Calculated properties

[r2SCAN + T-matrix and Boltzmann transport] alpha-Ga2O3 (R-3c), Cu on Ga's site, neutral, 2 unpaired electrons, 1e20 defects/cm³ (remark: this method missed its lab check; leaves out scattering by the defect's spin or reorientation): average inverse relaxation time for phonon-defect scattering at 1.5 THz (force-constant change ΔK only) = 0.093 ns⁻¹, average inverse relaxation time for phonon-defect scattering at 2 THz (force-constant change ΔK only) = 0.33 ns⁻¹, average inverse relaxation time for phonon-defect scattering at 3 THz (force-constant change ΔK only) = 2.2 ns⁻¹, average inverse relaxation time for phonon-defect scattering at 4 THz (force-constant change ΔK only) = 11 ns⁻¹, average inverse relaxation time for phonon-defect scattering at 6 THz (force-constant change ΔK only) = 11 ns⁻¹, average inverse relaxation time for phonon-defect scattering at 8 THz (force-constant change ΔK only) = 11 ns⁻¹